[DFT-LDA] TlSe-type In0.5Ga0.5Se, initial space group I4cm (remark: doubtful: it includes the strain energy of another functional's geometry): ΔE relative to I4/mcm = -42.92 meV atom⁻¹